DFT results

Fr₄ZnP₂ (francium zinc phosphide) (No. 166)
functional: DFT-HSE06
theoretical smallest direct gap: 1.249 eV

half-Heusler ZrCoBi, -1% [110] uniaxial strain
functional: DFT-HSE06
theoretical smallest direct gap: 2.316 eV

CsScGeBr₆ (No. 149), at 2 gigapascals
functional: DFT-r2SCAN
theoretical smallest direct gap: 2.700 eV

RbCuSe (rubidium copper selenide) (No. 187), in the unit cell of KCuSe
functional: DFT-HSE06
theoretical smallest direct gap: 1.589 eV

Y2TeH4 (R-3m)
functional: mBEEF
theoretical smallest direct gap: 1.887 eV

scheelite-type SrWO₄
functional: DFT-PBEsol
theoretical smallest direct gap: 4.439 eV

HfSe₃ (hafnium selenide) (No. 11), +0.75% [010] uniaxial strain
functional: HSE06+D3(BJ)
theoretical smallest direct gap: 1.088 eV
elastic strain energy: 0.508 meV per atom
uniaxial normal stress (compression negative): 1.011 GPa

TlAsF₆ (No. 148), (11-20) biaxial strain, ε = -3%
functional: r2SCANh
theoretical smallest direct gap: 6.138 eV